{"compound": "Fm-3m Au(111) on I41/amd TbPO4(110)", "method": "r2SCAN+rVV10", "shortest distance across [Å]": 2.43, "interface dipole [eV]": 0.291}
{"compound": "TaMoN (001) deposited on cubic CdS (110), fit 2", "method": "r2SCAN+rVV10", "shortest distance across [Å]": 2.67, "interface dipole [eV]": -1.76}